## ErAu2In (Fm-3m)
r²SCAN results
unscreened Drude ħω_p: 6.61 eV
energy of the lowest plasmon mode: 12.46 eV
plasmonic FOM (−Re ε/Im ε) at 633 nm: 1.8
solar absorptance at zero transmittance: 26 %
visible light transmittance of a 10 nm film: 36 %
⟨ε2^inter⟩ (800–2500 nm): 39

## AgMnLaSi2 (I-4m2, tetragonal)
r²SCAN results
unscreened Drude ħω_p: 3.47 eV
lowest principal unscreened plasma frequency: 3.39 eV
energy of the lowest plasmon mode: 14.26 eV
solar absorptance at zero transmittance: 51 %
visible light transmittance of a 10 nm film: 25 %
energy width ΔE of the hyperbolic window: 0.00 eV

## CuMn2O6 (P-31m)
r2SCAN+U+rVV10 results
unscreened Drude ħω_p: 2.32 eV
lowest principal unscreened plasma frequency: 1.79 eV
energy of the lowest plasmon mode: 9.22 eV
solar absorptance at zero transmittance: 69 %
visible light transmittance of a 10 nm film: 55 %
energy width ΔE of the hyperbolic window: 0.00 eV

## Y5RhGa2 (Pbam)
r²SCAN results
unscreened Drude ħω_p: 2.06 eV
lowest principal unscreened plasma frequency: 1.91 eV
energy of the lowest plasmon mode: 12.93 eV
plasmonic FOM (−Re ε/Im ε) at 633 nm: 0.11
solar absorptance at zero transmittance: 45 %
visible light transmittance of a 10 nm film: 30 %

## Ni6La2B (R-3m, rhombohedral)
r²SCAN results
unscreened Drude ħω_p: 2.84 eV
lowest principal unscreened plasma frequency: 2.77 eV
energy of the lowest plasmon mode: 13.46 eV
solar absorptance at zero transmittance: 45 %
visible light transmittance of a 10 nm film: 19 %
energy width ΔE of the hyperbolic window: 0.00 eV

## IrRhNi6 (P-6m2, hexagonal)
r²SCAN results
unscreened Drude ħω_p: 5.12 eV
lowest principal unscreened plasma frequency: 4.95 eV
plasmonic FOM (−Re ε/Im ε) at 633 nm: 0.51
solar absorptance at zero transmittance: 29 %
visible light transmittance of a 10 nm film: 15 %
energy width ΔE of the hyperbolic window: 0.00 eV

## Al2Sc5As (I4/mcm, tetragonal)
r²SCAN results
unscreened Drude ħω_p: 1.84 eV
energy of the lowest plasmon mode: 14.85 eV
plasmonic FOM (−Re ε/Im ε) at 633 nm: 0.18
solar absorptance at zero transmittance: 46 %
visible light transmittance of a 10 nm film: 33 %
energy width ΔE of the hyperbolic window: 0.00 eV

## TiLa3Sb5 (P63/mcm, hexagonal)
r2SCAN+rVV10 results
unscreened Drude ħω_p: 3.14 eV
lowest principal unscreened plasma frequency: 2.01 eV
energy of the lowest plasmon mode: 14.56 eV
solar absorptance at zero transmittance: 50 %
visible light transmittance of a 10 nm film: 26 %
energy width ΔE of the hyperbolic window: 0.00 eV